Computed values

rhombohedral MgTl2Se4 (space group R-3m, No. 166) by HSE06+D3(BJ) → computed band gap 0.70 eV
tetragonal LiAgAlGaS4 (space group I-4, No. 82) by HISS → computed band gap 3.46 eV